First-principles data

Within r²SCAN, BaSrC2O6 (Pm) is found to have a mean distance from Ba to its 12 nearest neighbours of 2.868 Å and a mean distance from Sr to its 12 nearest neighbours of 2.800 Å.